Computed values

formula, system, functional, remark, thermodynamic threshold energy at 0 K [eV]
gas-phase dissociative ionization e⁻ + Nb(NtBu)H2 → NbH2 + NtBu⁺ (rearranged) + 2 e⁻, -, ωB97M-V//ωB97X-D3(BJ), "not checked against measurements; unsure, as CCSD(T) disagrees", 11.53
gas-phase dissociative ionization e⁻ + Et2S → CH3CH2S⁺ (rearranged) + C2H5 + 2 e⁻, parent molecule: diethyl sulfide, ωB97M-V//ωB97X-D3(BJ), not checked against measurements, 10.17
the gas-phase dissociative electron attachment e⁻ + Cu(acac)(NCMe) → Cu(acac)⁻ + MeCN, "NCMe: acetonitrile, acac: acetylacetonato", ωB97M-V//ωB97X-D3(BJ), not checked against measurements, 0.80
gas-phase dissociative electron attachment e⁻ + TaMeCl3 → TaMeCl2⁻ + Cl, -, PBE0-D3(BJ)//ωB97X-D3(BJ), not checked against measurements; a ground state's spin is unsure, 3.65
gas-phase dissociative electron attachment e⁻ + HfCl(NMe2)2 → HfCl(NMe2)⁻ + NMe2, -, r²SCAN-D4//ωB97X-D3(BJ), not checked against measurements, 3.36
NCO⁺ + AlH + 2e⁻ fragmentation channel of gas-phase AlH(NCO) under electron impact, -, B2GP-PLYP-D3(BJ)//ωB97X-D3(BJ), not checked against measurements, 15.68
the gas-phase dissociative electron attachment e⁻ + TiF3(NH2) → TiF3 + NH2⁻, -, B2GP-PLYP-D3(BJ)//ωB97X-D3(BJ), not checked against measurements, 2.91
the gas-phase dissociative electron attachment e⁻ + SiHI → SiH⁻ + I, -, PBE0-D3(BJ)//ωB97X-D3(BJ), not checked against measurements, 1.71
gas-phase dissociative electron attachment e⁻ + GaMe3(PH3) → GaMe3⁻ + PH3, -, r²SCAN-D4//ωB97X-D3(BJ), not checked against measurements, 0.37
gas-phase EI fragmentation TaO2I + e⁻ → [TaO2]⁺ + I + 2e⁻, -, B2GP-PLYP-D3(BJ)//ωB97X-D3(BJ), not checked against measurements, 11.86
"ionizing electron–GaH(OH) collision in the gas phase that yields the GaH cation, a neutral OH fragment and 2 free electrons", -, ωB97M-V//ωB97X-D3(BJ), not checked against measurements, 11.30
electron-induced dipolar dissociation of gaseous MnBr(CO)3 into Br⁻ and Mn(CO)3⁺, -, r²SCAN-D4//ωB97X-D3(BJ), not checked against measurements, 7.77
gas-phase dissociative electron attachment e⁻ + SiCl3(NEt2) → SiCl3 + NEt2⁻, -, r²SCAN-D4//ωB97X-D3(BJ), not checked against measurements, 3.16
gas-phase dissociative electron attachment e⁻ + AlCl2(OEt) → AlCl2⁻ + OEt, -, CCSD(T)//ωB97X-D3(BJ), not checked against measurements; a structure keeps a stray imaginary mode, 2.58
electron-attachment-induced fragmentation of vapor-phase ZrCl3Br into ZrCl3⁻ and neutral Br, -, PBE0-D3(BJ)//ωB97X-D3(BJ), not checked against measurements; a ground state's spin is unsure, 2.92
the gas-phase dissociative ionization e⁻ + Se(SiMe3)Cl → SeCl + SiMe3⁺ + 2 e⁻, -, PBE0-D3(BJ)//ωB97X-D3(BJ), not checked against measurements, 9.54
gas-phase dissociative ionization e⁻ + Ru(Me-amd)(CO) → Ru(Me-amd)⁺ + CO + 2 e⁻, "Me-amd: N,N'-dimethylacetamidinato", B2GP-PLYP-D3(BJ)//ωB97X-D3(BJ), not checked against measurements, 8.54
"Cl⁻ formation from gaseous SiCl2(C2H4) by electron-induced ion-pair dissociation, leaving a rearranged SiCl(C2H4)⁺ fragment", -, CCSD(T)//ωB97X-D3(BJ), not checked against measurements, 8.24
gas-phase dissociative electron attachment e⁻ + AsH2Ph → AsHPh + H⁻, -, PBE0-D3(BJ)//ωB97X-D3(BJ), not checked against measurements, 2.26
gas-phase dissociative ionization e⁻ + Si(allyl)H3 → SiH3 + allyl⁺ + 2 e⁻, -, PBE0-D3(BJ)//ωB97X-D3(BJ), not checked against measurements, 11.07
gas-phase dissociative ionization e⁻ + MnMe2 → MnMe + CH3⁺ + 2 e⁻, -, CCSD(T)//ωB97X-D3(BJ), not checked against measurements; a ground state's spin is unsure, 12.57
gas-phase dissociative ionization e⁻ + B(CH2tBu)Cl2 → BCl2⁺ + CH2tBu + 2 e⁻, -, B2GP-PLYP-D3(BJ)//ωB97X-D3(BJ), not checked against measurements, 11.63
gas-phase dissociative ionization e⁻ + Si(OH)(OtBu)3 → Si(OH)(OtBu)2 + OtBu⁺ (rearranged) + 2 e⁻, -, ωB97M-V//ωB97X-D3(BJ), not checked against measurements, 11.36
gas-phase dissociative electron attachment e⁻ + PMe2 → PMe + CH3⁻, -, PBE0-D3(BJ)//ωB97X-D3(BJ), not checked against measurements, 2.95
electron-attachment-induced fragmentation of vapor-phase TaHF into TaH⁻ and neutral F, -, CCSD(T)//ωB97X-D3(BJ), not checked against measurements; a ground state's spin is unsure, 5.50
gas-phase dissociative electron attachment e⁻ + MoO2Me → Mo(O)Me⁻ + O, -, ωB97M-V//ωB97X-D3(BJ), not checked against measurements; a ground state's spin is unsure, 5.28
the gas-phase dissociative electron attachment e⁻ + SnBr3I → SnBr2I⁻ + Br, -, B2GP-PLYP-D3(BJ)//ωB97X-D3(BJ), not checked against measurements, -1.08
the gas-phase ion-pair formation e⁻ + BaF2 → BaF⁺ + F⁻ + e⁻, -, PBE0-D3(BJ)//ωB97X-D3(BJ), not checked against measurements, 7.46
the gas-phase dissociative electron attachment e⁻ + ZnMe(iBu) → Zn(iBu) + CH3⁻, -, B2GP-PLYP-D3(BJ)//ωB97X-D3(BJ), not checked against measurements, 3.07
the gas-phase dissociative ionization e⁻ + Zr(CH2SiMe3)Cl3 → Zr(CH2SiMe3)Cl2 + Cl⁺ + 2 e⁻, -, r²SCAN-D4//ωB97X-D3(BJ), not checked against measurements, 18.18
gas-phase electron-impact dissociative ionization SiH2Br + e⁻ → Br⁺ + SiH2 + 2e⁻, -, CCSD(T)//ωB97X-D3(BJ), not checked against measurements, 14.61
gas-phase electron-impact dissociative ionization (CuCl)2 + e⁻ → CuCl⁺ + CuCl + 2e⁻, -, B2GP-PLYP-D3(BJ)//ωB97X-D3(BJ), not checked against measurements, 12.36